Calculated properties

HSE06 run on wurtzite AlN, pair made of Al-site Ge and an interstitial H atom (Ge(Al)–H(i)), charge -1, spin 1/2, about Cs symmetry, nucleus: N with 3 Al at 1.85 to 1.89 Å and 1 Ge at 2.01 Å, 2.01 Å from the atom with the most spin, mean of 2 alike (remark: this charge is never the stable one) finished: nitrogen-14 hyperfine interaction tensor eigenvalue closest to zero = 34.7 MHz, ¹⁴N principal hyperfine coupling constant (middle by magnitude) = 35.0 MHz, principal ¹⁴N hyperfine coupling constant of largest magnitude = 48.9 MHz, core-polarization correction to the ¹⁴N Fermi-contact hyperfine coupling = -3.97 MHz